| crystal | symmetry | system | functional | remark | result |
|---|---|---|---|---|---|
| Sn on B's site beside an adatom of H in free-standing monolayer h-BN | - | - | r2SCAN+rVV10 + spin-orbit coupling | the conduction band edge is a weakly bound state; such values missed their lab check | E<sub>CBM</sub> - E(0/1−) 0.90 eV |
| amorphous multicomponent oxide with In, Ga and Zn cations in a mole ratio of 3:1:2 | - | O atom (neighbours Ga at 1.82 Å (which has 4 O), Ga at 1.90 Å (5 O), In at 2.40 Å (6 O), In at 2.45 Å (4 O); 2.19 Å from the defect) at an O vacancy (charge +1; the missing O was bonded to 2 In, 1 Ga and 1 Zn; nearest metals In at 1.7 Å, In at 1.9 Å, Ga at 2.2 Å, Zn at 3.0 Å and Ga at 3.4 Å) | LAK on r2SCAN geometries | not checked against measurements; a learned potential made the glass; it may ionize in a larger cell; this form is never the stable one in HSE06 | ¹⁷O isotropic hyperfine coupling constant -78.0 MHz; ¹⁷O HFC tensor principal value of least magnitude -64.0 MHz; ¹⁷O hyperfine tensor eigenvalue of second-largest magnitude -65.0 MHz; principal value of A(¹⁷O) with the largest magnitude -105 MHz |
| a free-standing (111) film of 5 cation layers cut from polar orthorhombic (Pca21) Hf0.5Zr0.5O2 | - | polar axis c, Hf and Zr in alternate planes, with 1 × (OH⁻ added on the positive face and H⁺ added on the negative face) per 45 Å² cell | r2SCAN+rVV10 | not checked against measurements | mean bond length of oxygen with 2 cation neighbours on the positively polarised face 2.02 Å; mean Bader charge q<sub>B</sub> of μ_2-O at the surface on the positive side of the polarization -1.28 e; mean bond length of oxygen with 3 cation neighbours on the positively polarised face 2.18 Å; mean Bader charge q<sub>B</sub> of μ_3-O at the surface on the positive side of the polarization -1.33 e; mean bond length of oxygen with 4 cation neighbours on the positively polarised face 2.19 Å; mean Bader charge q<sub>B</sub> of μ_4-O at the surface on the positive side of the polarization -1.35 e |
| one Pb atom on free-standing pristine monolayer h-BN | - | - | HSE06+rVV10 on r2SCAN+rVV10 geometries | the same calculation in r2SCAN+rVV10 missed its lab check | depth of the deepest binding site below the free-atom energy (positive if bound) 0.51 eV; saddle-point energy for permeation relative to the free atom 10.45 eV |
| beta-trisilicon tetranitride | - | C<sub>Si</sub>, charge -1, spin 1/2, about C1 symmetry, nucleus: Si with 4 N at 1.72 to 1.79 Å, 3.0 Å from the atom with the most spin | PBEsol on HSE06 geometries | this charge is never the stable one | N↑ − N↓ in the atom's Voronoi cell 0.028 electrons |
| a-TiO<sub>2</sub> slab with 4.1 surface OH per nm² | - | reaction O-[C5H13O2Si]* + HfCl4 → O-HfCl3* + [C5H13O2Si]Cl* at a full inhibitor layer of trimethoxy(propyl)silane (bound by Si(nPr)(OMe)3 + H* → SiC5H13O2* + CH4O; 2.0 per nm²), 1.46 nm² cell | r2SCAN+rVV10 | not checked against measurements; one patch of a glass that a learned potential made | energy change of reaction from isolated reactants to adsorbed products -0.58 eV |
| reaction 3 Rh(C2H4)2Cp(g) + 2 Si2H6(g) → Rh3Si4(s) + 3 CpH(g) + 6 C2H4(g) + 9/2 H2(g) | - | - | RPBE//rev-vdW-DF2 | this method missed its lab check, putting depositions too far uphill | ΔE<sub>el</sub> for the reaction -5.08 eV; ΔG at 200 °C with each gas at 1 bar -10.72 eV; ΔG at 300 °C with each gas at 1 bar -11.82 eV; ΔG at 400 °C with each gas at 1 bar -12.91 eV |
| interstitial H in a stack of monoclinic ZrO2(010) between TiN(001) electrodes | - | 9.2 Å from the electrode's outer plane at interface 2, in the monoclinic ZrO2, 9.2×10¹³ per cm² | LAK | one site in one model; the defect moves or rebonds away from this site; includes a wider rearrangement of the stack; only one void was searched; not checked against measurements | formation energy at the metal gate Fermi level, chemical potential from H<sub>2</sub> molecules -0.57 eV |
| amorphous multicomponent oxide with In, Ga and Zn cations in a mole ratio of 5:1:3 | - | O atom (bonded to 1 In, 1 Ga and 2 Zn; 2.81 Å from the defect) at interstitial H (charge -1; as a hydroxyl; nearest metals Ga at 2.4 Å, Ga at 2.6 Å, Zn at 2.6 Å, In at 2.7 Å and In at 2.8 Å) | LAK on r2SCAN geometries | such values missed their lab check; a learned potential made the glass; it may ionize in a larger cell; metals trap two of the electrons, and in HSE06 such forms are almost never as stable as charge +1; includes a lasting rearrangement of the glass | ¹⁷O quadrupole coupling constant (C_Q) 3.23 MHz |
| reaction Ru(C6H6)(chd)* → Ru(cyclo[CCHCHCHCHCH])(chd)* + H* on Ru(0001) | - | chd: 1,3-cyclohexadiene | optB88-vdW//rev-vdW-DF2 | the same calculation in rev-vdW-DF2 missed its lab check | transition-state energy relative to the adsorbed reactant 0.68 eV; transition-state energy relative to the gas-phase reactant -0.97 eV |
| gaseous InMeCl | - | name: chloro(methyl)indium | B2GP-PLYP-D3(BJ)//ωB97X-D3(BJ) | not checked against measurements | vertical ionization potential 7.94 eV; adiabatic ionisation potential (AIP) 6.93 eV; vertical electron affinity 1.66 eV; AEA 2.10 eV; VDE of the anion 2.35 eV |
| amorphous Al2O3 with 7.2 OH per nm² | - | WCl5 adsorbed on a full inhibitor layer of acetylacetone (enol) (bound by Hacac + OH* → C5H7O2* + H2O; 3.6 per nm²), 1.11 nm² cell | transition-state theory on HSE06-D3(BJ)//r2SCAN+rVV10 | not checked against measurements; one patch of a glass that a learned potential made; the slab has a lower form; with estimated vibrations | activation energy of non-dissociative desorption at 400 °C (Arrhenius) 0.59 eV; log10 of the rate constant for non-dissociative desorption in s⁻¹ at 250 °C 10.9; log10 of the rate constant for non-dissociative desorption in s⁻¹ at 400 °C 12.2; log10 of the rate constant for non-dissociative desorption in s⁻¹ at 550 °C 13.0 |
| adsorption structure of SiCl<sub>4</sub> on bare, non-hydroxylated β-Mo<sub>2</sub>N(001) | - | coverage 0.69 per nm², reacted: split into SiCl2 (on Mo) and 2 × Cl (on Mo), 2 Si-Cl bonds opened | r2SCAN+rVV10 | this method missed its lab check; the surface is metastable, as it has a lower form; other products may be lower | adsorption energy of the reacted state relative to the gas-phase molecule (negative if exothermic) -4.74 eV |
| methyl-functionalized amorphous SiO<sub>2</sub> (model of SiOCH) with 2.8 Si-CH<sub>3</sub>/nm² and 1.4 OH/nm² | - | SiHCl3 adsorbed, 1.45 nm² cell | r2SCAN+rVV10 | not checked against measurements; one patch of a glass that a learned potential made; the slab may have a lower form | energy change on adsorption of the intact molecule (negative if bound) -0.50 eV |
| Ti-doped tetragonal Hf<sub>0.5</sub>Zr<sub>0.5</sub>O<sub>2</sub> (P42/nmc) with 6.25% of the cation sites substituted | - | clamped to the polar phase's (001) plane at -3% biaxial strain, in its own lowest orientation, one quasi-random Hf15Zr15Ti2O64 cell | r2SCAN+rVV10 | not checked against measurements | shortest cell edge in the pseudocubic setting 4.868 Å; intermediate pseudocubic lattice parameter 5.086 Å; longest pseudocubic axis 5.268 Å |
| pair of neutral Ne and Fe atoms in vacuum | - | lowest electronic state found, relative to the separate atoms | scalar-relativistic r2SCAN | not checked against measurements | pair potential V(r) at r = 1.6 Å 2.563 eV; pair potential V(r) at r = 1.8 Å 1.070 eV; pair potential V(r) at r = 2 Å 0.497 eV; pair potential V(r) at r = 2.2 Å 0.256 eV; pair potential V(r) at r = 2.4 Å 0.142 eV; pair potential V(r) at r = 2.6 Å 0.080 eV |
| CoSi<sub>2</sub> (cobalt disilicide) | Fm-3m, No. 225 | freestanding 1.77 nm (100) film, 13 atomic layers, both faces Si-terminated, 300 K, current along [011] | r2SCAN | not checked against measurements | Sharvin conductance per width G<sub>Sh</sub>/W at a Fermi-level offset of -0.2 eV 19.0 G₀/nm; Sharvin conductance per width G<sub>Sh</sub>/W at a Fermi-level offset of -0.1 eV 19.5 G₀/nm; Sharvin conductance per width G<sub>Sh</sub>/W at a Fermi-level offset of +0.1 eV 18.0 G₀/nm; Sharvin conductance per width G<sub>Sh</sub>/W at a Fermi-level offset of +0.2 eV 16.6 G₀/nm |
| bare (110) face of RuAl | - | Cl atom (in Cl3Nb; bonded to Nb; Cl-Nb 2.33 Å) of reacted NbCl5 (split into Cl3Nb (on Al and Ru) and 2 × Cl (on Al and Ru)), coverage 1.00 per nm² | r2SCAN+rVV10 | other products may be lower | height relative to the topmost heavy atom of the surface before adsorption 2.8 Å |
| Si–Si bond-breaking reaction of F⁻ with SiH<sub>2</sub>(OH)-Si(SiH<sub>3</sub>)(GeH<sub>3</sub>)<sub>2</sub>, a cluster model for SiGe, in water | - | 3 further explicit waters, etchant at 1 mol/L, associative path | r2SCAN-D4/SMD//B3LYP-D4 | this method missed its lab check; the change with temperature is unreliable | common logarithm of the transition-state theory (TST) rate per bond per second in 1 molar etchant at 80 °C 4.2 |
| amorphous multicomponent oxide with In, Ga and Zn cations in a mole ratio of 2:2:1 | - | In atom (bonded to 5 O and 1 H; to 5 O without the defect; 1.92 Å from the defect) at interstitial H (charge -1; as H on metal; nearest metals In at 1.9 Å, In at 1.9 Å, Zn at 3.0 Å, Ga at 3.3 Å and In at 3.4 Å) | HSE06 on r2SCAN geometries | such values missed their lab check, which had only other elements; a learned potential made the glass; usually not the lowest form at this charge; the sign means little, as η is near 1 | ¹¹⁵In quadrupole coupling C_Q (eQV_zz/h) -185 MHz |
| gas-phase reaction AlH(N(CH3)2)2 → Al(N(CH3)2)2 + H | - | - | a collision-limit estimate on ωB97M-V//PBE0-D3(BJ) with Lindemann falloff | not checked against measurements | log10(k<sub>max</sub> / s⁻¹) at 300 °C in 100 Pa N<sub>2</sub>, with k<sub>max</sub> an upper bound on the rate constant -17.5 |
| SiH<sub>2</sub>F_ads → SiH<sub>2</sub>_ads + F_ads on silicon-terminated tetragonal MoSi<sub>2</sub>(112) | - | - | RPBE//rev-vdW-DF2 | not checked against measurements | ΔE<sub>r</sub> (each adsorbed species calculated separately) -0.30 eV |
| [Zn(C<sub>3</sub>H<sub>3</sub>NS)(H<sub>2</sub>O)<sub>5</sub>]²⁺(aq) | - | octahedral, singlet, ligand bound by 1 ring N; ligand, in any protonation state: thiazole | ωB97M-V/SMD//B3LYP-D4 with 12 explicit outer waters | - | net intrinsic atomic orbital charge of the outer-sphere water molecules 0.48 e |
| TiSi<sub>2</sub> (titanium disilicide) | Fddd, No. 70 | Br bound to the Si vacancy, Br next to 5 Ti and 9 Si, including the vacancy's formation, Br taken from Br2 gas, removed Si referred to the pure element | r2SCAN+rVV10 on rescaled r2SCAN geometries | not checked against measurements | heat of solution without zero-point correction 1.48 eV; ΔE<sub>sol</sub> (with r2SCAN ZPE correction) 1.51 eV |